First-principles data

According to DFT-PBE, ordered Hg₀.₅Zn₀.₅S₀.₅Te₀.₅ in R3m, No. 160 has a bulk modulus K of 47 GPa.